Simulation summary

- platinum cluster (n = 6) on a bare monoclinic-phase HfO$_{2}$($\bar{1}$11) substrate, minimum-energy configuration found, non-reacted with the surface: PBEsol (remark: the same calculation in r2SCAN+rVV10 missed its lab check; rests on an intact structure that is metastable against reacting with the surface) energy gain per atom on clustering of isolated adatoms (positive if clustering is favourable) 1.35 eV, energy to remove one atom from the cluster as an isolated adatom 1.42 eV, energy per metal atom referenced to the bulk phase of the metal 1.67 eV, energy to split into supported clusters of 4 and 2 atoms 1.72 eV, energy to split into supported clusters of 3 and 3 atoms 1.50 eV
- a 6-atom Al cluster on bare tetragonal W2N(001), of the β-Mo2N type, lowest form found, unreacted with the surface: r²SCAN+rVV10 (remark: this method missed its lab check; the program warned about an electronic state; the slab's magnetism may be an artefact; the surface is metastable, as it has a lower form) energy gain per atom on clustering of isolated adatoms (positive if clustering is favourable) 0.02 eV, energy to remove one atom from the cluster as an isolated adatom -0.28 eV, energy per metal atom referenced to the bulk phase of the metal -0.79 eV, cluster binding energy per atom with respect to atoms in vacuum (> 0 if bound) 4.53 eV, energy to split into supported clusters of 4 and 2 atoms -0.04 eV, energy to split into supported clusters of 3 and 3 atoms -0.31 eV
- 2-atom cobalt cluster on the (111) surface of rhodium, minimum-energy configuration found, non-reacted with the surface: PBEsol (remark: the same calculation in r2SCAN+rVV10 missed its lab check) energy gain per atom on clustering of isolated adatoms (positive if clustering is favourable) 0.21 eV, energy to remove one atom from the cluster as an isolated adatom 0.42 eV, energy per metal atom referenced to the bulk phase of the metal 1.21 eV, cluster binding energy per atom with respect to atoms in vacuum (> 0 if bound) 4.61 eV
- 3-atom Ti cluster on the bare TiN(100) surface, minimum-energy configuration found, non-reacted with the surface: PBEsol (remark: the same calculation in r2SCAN+rVV10 missed its lab check; its magnetic state differs between methods) energy gain per atom on clustering of isolated adatoms (positive if clustering is favourable) 1.04 eV, energy to remove one atom from the cluster as an isolated adatom 1.51 eV, energy per metal atom referenced to the bulk phase of the metal 1.34 eV, cluster binding energy per atom with respect to atoms in vacuum (> 0 if bound) 4.48 eV
- a 4-atom Al cluster on α-cristobalite SiO2(101) with 4.9 F per nm², lowest form found, unreacted with the surface: rev-vdW-DF2 (remark: the same calculation in r2SCAN+rVV10 missed its lab check; rests on an intact structure that is metastable against reacting with the surface) energy gain per atom on clustering of isolated adatoms (positive if clustering is favourable) 1.32 eV, energy to remove one atom from the cluster as an isolated adatom 1.89 eV, energy per metal atom referenced to the bulk phase of the metal 1.77 eV, cluster binding energy per atom with respect to atoms in vacuum (> 0 if bound) 1.57 eV, energy to split into supported clusters of 2 and 2 atoms 2.64 eV
- Rh_4 on clean β-Si$_{3}$N$_{4}$(0001), minimum-energy configuration found, non-reacted with the surface: rev-vdW-DF2 (remark: the same calculation in r2SCAN+rVV10 missed its lab check; the surface is metastable, as it has a lower form) energy gain per atom on clustering of isolated adatoms (positive if clustering is favourable) 0.12 eV, energy per metal atom referenced to the bulk phase of the metal 0.66 eV, cluster binding energy per atom with respect to atoms in vacuum (> 0 if bound) 5.45 eV, energy to split into supported clusters of 2 and 2 atoms -0.22 eV
- 2-atom tin cluster on the (110) surface of tungsten, minimum-energy configuration found, non-reacted with the surface: PBEsol (remark: the same calculation in r2SCAN+rVV10 missed its lab check) energy gain per atom on clustering of isolated adatoms (positive if clustering is favourable) 0.13 eV, energy to remove one atom from the cluster as an isolated adatom 0.27 eV
- 5-atom ruthenium cluster on the (0001) surface of titanium, minimum-energy configuration found, non-reacted with the surface: r²SCAN+rVV10 (remark: this method missed its lab check; a larger cell may hold a lower, longer shape; the slab's magnetism may be an artefact) energy gain per atom on clustering of isolated adatoms (positive if clustering is favourable) 0.19 eV, energy to remove one atom from the cluster as an isolated adatom 0.23 eV, energy per metal atom referenced to the bulk phase of the metal 0.03 eV, cluster binding energy per atom with respect to atoms in vacuum (> 0 if bound) 6.64 eV, energy to split into supported clusters of 3 and 2 atoms 0.30 eV
- 3-atom Ru cluster on bare C54-TiSi2(001), putative ground state, reactive adsorption included: PBEsol (remark: the same calculation in r2SCAN+rVV10 missed its lab check; may include a change of the surface itself; it reacts with the surface, and a lower structure may well be missing; the thin slab distorts; the surface is metastable, as it has a lower form) energy gain per atom on clustering of isolated adatoms (positive if clustering is favourable) -0.45 eV, energy per metal atom referenced to the bulk phase of the metal -0.02 eV, cluster binding energy per atom with respect to atoms in vacuum (> 0 if bound) 7.79 eV
- 5-atom Cu cluster on the bare RuAl(110) surface, minimum-energy configuration found, non-reacted with the surface: PBEsol (remark: the same calculation in r2SCAN+rVV10 missed its lab check) energy gain per atom on clustering of isolated adatoms (positive if clustering is favourable) 0.33 eV, energy to remove one atom from the cluster as an isolated adatom 0.52 eV, energy per metal atom referenced to the bulk phase of the metal 0.24 eV, cluster binding energy per atom with respect to atoms in vacuum (> 0 if bound) 3.84 eV, energy to split into supported clusters of 3 and 2 atoms 0.78 eV
- a 3-atom Mo cluster on Si(100)-(2×1), with one OH and one H on each dimer, and every OH on the same side of the row, lowest form found, including any reaction with the surface: PBEsol (remark: the same calculation in r2SCAN+rVV10 missed its lab check; an atom lies within the surface; includes the cost of raising sunken adatoms to the surface; it reacts with the surface, and a lower structure may well be missing) energy gain per atom on clustering of isolated adatoms (positive if clustering is favourable) 1.00 eV
- a 3-atom Pt cluster on Ru(0001), with a full layer of H in fcc hollows, lowest form found, including any reaction with the surface: RPBE (remark: the same calculation in r2SCAN+rVV10 missed its lab check; it reacts with the surface, and a lower structure may well be missing) energy gain per atom on clustering of isolated adatoms (positive if clustering is favourable) 0.66 eV, energy per metal atom referenced to the bulk phase of the metal 0.41 eV, cluster binding energy per atom with respect to atoms in vacuum (> 0 if bound) 4.42 eV
- Cu_5 cluster on the clean distorted cubic TaN(100) surface, minimum-energy configuration found, non-reacted with the surface: r²SCAN+rVV10 (remark: this method missed its lab check; the slab's magnetism may be an artefact; a soft, vacancy-free slab, unlike the real crystal; the flat form isn't level) energy gain per atom on clustering of isolated adatoms (positive if clustering is favourable) 0.77 eV, energy to remove one atom from the cluster as an isolated adatom 0.89 eV, energy per metal atom referenced to the bulk phase of the metal 0.98 eV, cluster binding energy per atom with respect to atoms in vacuum (> 0 if bound) 3.16 eV, energy to split into supported clusters of 3 and 2 atoms 0.97 eV
- adsorbed zinc cluster of 6 atoms on single-layer WSe$_{2}$, minimum-energy configuration found, non-reacted with the surface: HSE06+D3(BJ)//r²SCAN+rVV10 (remark: the same calculation in r2SCAN+rVV10 missed its lab check; a larger cell may hold a lower, longer shape) energy gain per atom on clustering of isolated adatoms (positive if clustering is favourable) 0.16 eV, cluster binding energy per atom with respect to atoms in vacuum (> 0 if bound) 0.59 eV, energy to split into supported clusters of 4 and 2 atoms 0.87 eV
- 6-atom gold cluster on the (110) surface of molybdenum, minimum-energy configuration found, non-reacted with the surface: r²SCAN+rVV10 (remark: this method missed its lab check) energy gain per atom on clustering of isolated adatoms (positive if clustering is favourable) 0.11 eV, energy to remove one atom from the cluster as an isolated adatom 0.21 eV, energy per metal atom referenced to the bulk phase of the metal -0.43 eV, cluster binding energy per atom with respect to atoms in vacuum (> 0 if bound) 4.25 eV, energy to split into supported clusters of 3 and 3 atoms 0.30 eV
- adsorbed antimony cluster of 4 atoms on single-layer MoS$_{2}$, minimum-energy configuration found, non-reacted with the surface: r²SCAN+rVV10 (remark: this method missed its lab check) energy gain per atom on clustering of isolated adatoms (positive if clustering is favourable) 2.14 eV, energy to remove one atom from the cluster as an isolated adatom 3.55 eV, cluster binding energy per atom with respect to atoms in vacuum (> 0 if bound) 2.41 eV, energy to split into supported clusters of 2 and 2 atoms 3.31 eV